## Ni₆In₂BiSb [#25]
LDA results
remark: doubtful: it includes the strain energy of another functional's geometry
formation energy: 0.03 eV/atom

## SnBiSbSe₄ [#160]
MACE-MPA-0 (machine-learned potential) results
remark: doubtful: it includes the strain energy of another functional's geometry
formation energy: -0.36 eV/atom

## MnP-type PdGe [Pnma]
PET-MAD-S 1.6 (machine-learned potential) results
formation energy: -0.42 eV/atom

## Ge₅C₃ [#215]
PET-OMat-S (machine-learned potential) results
formation energy: 0.57 eV/atom

## Cs₃CuS [#194]
PBE results
remark: doubtful: it includes the strain energy of another functional's geometry
formation energy: -0.33 eV/atom

## LuZrPtAu₃ [#8]
PBEsol results
remark: doubtful: it includes the strain energy of another functional's geometry
formation energy: -0.88 eV/atom

## MoRuGe₂ [#4]
LDA results
remark: doubtful: it includes the strain energy of another functional's geometry
formation energy: -0.22 eV/atom

## zinc blende carborundum
PBEsol results
formation energy: -0.27 eV/atom
lab value: formation enthalpy = -65.3 kJ/mol (β, cubic, 298 K)

## ordered ZrGa₀.₂₅Al₀.₇₅ [#47]
MACE-MPA-0 (machine-learned potential) results
formation energy: -0.47 eV/atom

## Co2Pd3PtNi2 [Amm2]
PET-OMat-S (machine-learned potential) results
formation energy: 0.01 eV/atom

## Cu₃ZrZn₂ [#164]
SevenNet-0 (machine-learned potential) results
formation energy: -0.16 eV/atom

## sodium metaantimonite (NaSbO₂) [#15]
PBE results
formation energy: -1.52 eV/atom